First-principles data

| formula | system | theory | remark | result |
|---|---|---|---|---|
| atomic O on CO-precovered Mo(110) (12.5 CO/nm²) | surface cell area 1.12 nm² | rev-vdW-DF2 | - | net Bader charge on the adsorbate -1.00 e; work function change on adsorption 0.32 eV; highest harmonic wavenumber of the adsorbate 544 cm-1 |
| atomic H adsorbed on Al/Ni-terminated NiAl(110) precovered with 8.5 CH3 per nm² | 0.94 nm² cell | rev-vdW-DF2 | - | net Bader charge on the adsorbate -0.41 e; work function change on adsorption 0.03 eV; highest harmonic wavenumber of the adsorbate 1317 cm-1 |
| BHCl adsorbed on the Co(0001) surface | - | rev-vdW-DF2 | - | net Bader charge on the adsorbate -0.24 e; work function change on adsorption (one adsorbate per 0.85 nm²) 0.04 eV; highest harmonic wavenumber of the adsorbate 1801 cm-1 |
| Ru(Me-amd)2 adsorbed on Ru/Si-terminated CsCl-type RuSi(110) | Me-amd: N,N'-dimethylacetamidinate | rev-vdW-DF2 | - | net Bader charge on the adsorbate -1.13 e; work function change on adsorption (one adsorbate per 1.7 nm²) -1.52 eV; highest harmonic wavenumber of the adsorbate 3068 cm-1 |
| CCHCHCCHC adsorbed on Rh(111) already carrying 6.0 O adatoms per square nanometre | surface cell area 1.01 nm² | rev-vdW-DF2 | - | net Bader charge on the adsorbate -0.46 e; work function change on adsorption -1.05 eV; highest harmonic wavenumber of the adsorbate 3097 cm-1 |
| CH2CHC* on Al-terminated Al3Ta(110) | - | rev-vdW-DF2 | - | net Bader charge on the adsorbate -2.31 e; work function change on adsorption (one adsorbate per 1.4 nm²) 0.09 eV; highest harmonic wavenumber of the adsorbate 3006 cm-1 |
| Co(CO)2 adsorbed on Si-terminated CoSi2(111) precovered with 16.1 Si per nm² | 1.12 nm² cell | rev-vdW-DF2 | - | net Bader charge on the adsorbate -0.37 e; work function change on adsorption 0.05 eV; highest harmonic wavenumber of the adsorbate 1997 cm-1 |
| CH3CCH3(ads) on TiN(100) with N/Ti termination | - | rev-vdW-DF2 | - | net Bader charge on the adsorbate -0.15 e; work function change on adsorption (one adsorbate per 1.07 nm²) -0.12 eV; highest harmonic wavenumber of the adsorbate 2976 cm-1 |
| atomic F adsorbed on Si(111), with one F on each top Si atom | 0.87 adsorbates per nm² | r²SCAN+rVV10 | an idealized termination; a bond of the surface opens | net Bader charge on the adsorbate -0.86 e; vacuum level shift on adsorption 0.04 eV; magnitude of the adsorbate's Hirshfeld spin moment 0.01 μB |
| SiH2I2 on hydroxylated α-Al2O3(0001) with 15.3 bridging OH per nm² | non-dissociative adsorption, θ = 0.73 nm⁻² | r²SCAN+rVV10 | - | net Bader charge on the adsorbate 0.08 e; vacuum level shift on adsorption 1.47 eV |
| EtOH adsorbed on bare NiSi(010), in the setting Pnma, whose b is the shortest axis | non-dissociative adsorption, θ = 0.89 nm⁻² | r²SCAN+rVV10 | the thin slab distorts; the surface is metastable, as it has a lower form | net Bader charge on the adsorbate -0.15 e; work function change on adsorption -0.85 eV |
| BN(C(CH3)(NCH3))(CH3)(ads) on Ir(111) | - | rev-vdW-DF2 | - | net Bader charge on the adsorbate 0.47 e; work function change on adsorption (one adsorbate per 1.03 nm²) -1.95 eV; highest harmonic wavenumber of the adsorbate 3075 cm-1 |
| TiBr2* on Al-terminated Al3Ti(110) | - | rev-vdW-DF2 | - | net Bader charge on the adsorbate -0.37 e; work function change on adsorption (one adsorbate per 1.4 nm²) 0.14 eV; highest harmonic wavenumber of the adsorbate 300 cm-1 |
| Ru(EtCp)(dmpd) adsorbed on Ru(0001) precovered with 1.3 dmpd per nm² | 1.59 nm² cell, dmpd: 2,4-dimethylpentadienyl | rev-vdW-DF2 | - | net Bader charge on the adsorbate 0.00 e; work function change on adsorption -0.64 eV; highest harmonic wavenumber of the adsorbate 3144 cm-1 |
| SiFN(CH3)2 adsorbed on Si-terminated IrSi(011) (axes b < a < c) | - | rev-vdW-DF2 | - | net Bader charge on the adsorbate 0.49 e; work function change on adsorption (one adsorbate per 1.57 nm²) -0.54 eV; highest harmonic wavenumber of the adsorbate 3031 cm-1 |
| SiH2I adsorbate on the silicon-terminated (112) face of tetragonal-phase WSi2 | - | rev-vdW-DF2 | some starts fell apart, so it may be short-lived | net Bader charge on the adsorbate -0.08 e; work function change on adsorption (one adsorbate per 1.24 nm²) 0.11 eV; highest harmonic wavenumber of the adsorbate 2145 cm-1 |
| CH2CH(O)CH2NC on Ni-terminated delta-Ni2Si(100) (axes b < a < c) | - | rev-vdW-DF2 | - | net Bader charge on the adsorbate -1.11 e; work function change on adsorption (one adsorbate per 1.05 nm²) -0.63 eV; highest harmonic wavenumber of the adsorbate 2989 cm-1 |
| RuCp2 adsorbed on amorphous HfO2 with 6.7 F per nm² | coverage 0.84 per nm², intact | r²SCAN+rVV10 | one small patch, and a learned potential made the glass; the surface is metastable, as it has a lower form | net Bader charge on the adsorbate 0.08 e; vacuum level shift on adsorption -0.96 eV |
| Rh(CH3CH(CH2)CH3) adsorbed on Al/Rh-terminated RhAl(110) | - | rev-vdW-DF2 | - | net Bader charge on the adsorbate -0.75 e; work function change on adsorption (one adsorbate per 1.01 nm²) -0.76 eV; highest harmonic wavenumber of the adsorbate 3067 cm-1 |
| atomic H adsorbed on α-cristobalite SiO2(101) with 4.9 Si-H per nm² | 0.61 adsorbates per nm² | r²SCAN+rVV10 | at best metastable, as a reacted form is lower in r2SCAN+rVV10 | net Bader charge on the adsorbate 0.01 e; vacuum level shift on adsorption 0.01 eV; magnitude of the adsorbate's Hirshfeld spin moment 0.88 μB |
| SiI adsorbed on Si-terminated ZrSi2(021) (axes c < a < b) | - | rev-vdW-DF2 | some starts fell apart, so it may be short-lived | net Bader charge on the adsorbate -0.30 e; work function change on adsorption (one adsorbate per 0.92 nm²) 0.09 eV; highest harmonic wavenumber of the adsorbate 370 cm-1 |
| CCCCC adsorbate on the silicon-terminated (112) face of tetragonal-phase MoSi2 | - | rev-vdW-DF2 | the surface itself rearranges | net Bader charge on the adsorbate -5.35 e; work function change on adsorption (one adsorbate per 1.24 nm²) 0.03 eV; highest harmonic wavenumber of the adsorbate 1268 cm-1 |
| CCHCHC* on Si-terminated NbSi2(10-12) | - | rev-vdW-DF2 | - | net Bader charge on the adsorbate -3.30 e; work function change on adsorption (one adsorbate per 1.53 nm²) -0.26 eV; highest harmonic wavenumber of the adsorbate 3047 cm-1 |
| COOH* on Si-terminated Mo5Si3(110) | - | rev-vdW-DF2 | - | net Bader charge on the adsorbate -0.58 e; work function change on adsorption (one adsorbate per 1.01 nm²) -0.40 eV; highest harmonic wavenumber of the adsorbate 3477 cm-1 |